FeSbO₄ (I4₁md), transition: Néel
functional: r2SCAN+U
energy of the disordered local moment (DLM) state above the ordered state: 42 meV per spin
local magnetic moment size in the magnetically disordered state relative to the ordered state: 100 %
pressure change on spin disordering: 0.3 GPa

Heusler FeCo₂Si, transition: Curie
functional: GGA-PBE
energy of the disordered local moment (DLM) state above the ordered state: 119 meV per spin
local magnetic moment size in the magnetically disordered state relative to the ordered state: 74 %
pressure change on spin disordering: -2.0 GPa

rhombohedral Co₁₇Th₂, transition: Curie
functional: r2SCAN meta-GGA
energy of the disordered local moment (DLM) state above the ordered state: 249 meV per spin
local magnetic moment size in the magnetically disordered state relative to the ordered state: 86 %
pressure change on spin disordering: 1.2 GPa

spinel Fe₂MnO₄, transition: Curie
functional: r2SCAN meta-GGA
energy of the disordered local moment (DLM) state above the ordered state: 105 meV per spin
local magnetic moment size in the magnetically disordered state relative to the ordered state: 101 %
pressure change on spin disordering: 1.1 GPa

chromium titanium oxide CrTiO₃ (Cc), transition: Curie
functional: r2SCAN meta-GGA
energy of the disordered local moment (DLM) state above the ordered state: 115 meV per spin
local magnetic moment size in the magnetically disordered state relative to the ordered state: 104 %
pressure change on spin disordering: 1.9 GPa

Ta-Co-Ir compound TaCo₂Ir (P4/mmm), transition: Curie
functional: r2SCAN meta-GGA
energy of the disordered local moment (DLM) state above the ordered state: 22 meV per spin
local magnetic moment size in the magnetically disordered state relative to the ordered state: 98 %
pressure change on spin disordering: 0.2 GPa

copper manganese selenide CuMn₂Se₄ (Fd-3m), transition: Curie
functional: GGA-PBE
energy of the disordered local moment (DLM) state above the ordered state: 39 meV per spin
local magnetic moment size in the magnetically disordered state relative to the ordered state: 96 %
pressure change on spin disordering: -0.7 GPa

manganite (MnO₂H), transition: Néel
functional: r2SCAN meta-GGA
energy of the disordered local moment (DLM) state above the ordered state: 12 meV per spin
local magnetic moment size in the magnetically disordered state relative to the ordered state: 100 %
pressure change on spin disordering: 0.3 GPa

barium chromium ruthenium oxide Ba₂CrRuO₆ (P6₃mc), transition: Curie
functional: r2SCAN meta-GGA
energy of the disordered local moment (DLM) state above the ordered state: 155 meV per spin
local magnetic moment size in the magnetically disordered state relative to the ordered state: 103 %
pressure change on spin disordering: 1.0 GPa

manganese iridium carbide Mn₃IrC (Pm-3m), transition: Néel
functional: r2SCAN meta-GGA
energy of the disordered local moment (DLM) state above the ordered state: 59 meV per spin
local magnetic moment size in the magnetically disordered state relative to the ordered state: 102 %
pressure change on spin disordering: 2.4 GPa

copper iron sulfide CuFe₂S₃ (Cc), transition: Néel
functional: r2SCAN meta-GGA
energy of the disordered local moment (DLM) state above the ordered state: 168 meV per spin
local magnetic moment size in the magnetically disordered state relative to the ordered state: 100 %
pressure change on spin disordering: 0.7 GPa

copper nickel manganese fluoride Cu₂Ni₂MnF₁₀ (P2₁/c), transition: Néel
functional: r2SCAN meta-GGA
energy of the disordered local moment (DLM) state above the ordered state: 27 meV per spin
local magnetic moment size in the magnetically disordered state relative to the ordered state: 101 %
pressure change on spin disordering: 0.3 GPa

Fe4(OH)3Cl5 (P1), transition: Néel
functional: r2SCAN meta-GGA
energy of the disordered local moment (DLM) state above the ordered state: 7 meV per spin
local magnetic moment size in the magnetically disordered state relative to the ordered state: 100 %
pressure change on spin disordering: 0.1 GPa

cesium iron oxide CsFeO₂ (I-42d), transition: Néel
functional: r2SCAN meta-GGA
energy of the disordered local moment (DLM) state above the ordered state: 231 meV per spin
local magnetic moment size in the magnetically disordered state relative to the ordered state: 103 %
pressure change on spin disordering: 1.4 GPa

LiMn2O3 (Immm), transition: Néel
functional: r2SCAN meta-GGA
energy of the disordered local moment (DLM) state above the ordered state: 102 meV per spin
local magnetic moment size in the magnetically disordered state relative to the ordered state: 99 %
pressure change on spin disordering: -0.2 GPa

Mn-Fe-Ir compound Mn₃FeIr₆ (P4/mmm), transition: Curie
functional: r2SCAN meta-GGA
energy of the disordered local moment (DLM) state above the ordered state: 144 meV per spin
local magnetic moment size in the magnetically disordered state relative to the ordered state: 100 %
pressure change on spin disordering: 1.4 GPa

MnV4O5 (C2/m), transition: Néel
functional: r2SCAN meta-GGA
energy of the disordered local moment (DLM) state above the ordered state: 116 meV per spin
local magnetic moment size in the magnetically disordered state relative to the ordered state: 101 %
pressure change on spin disordering: 2.6 GPa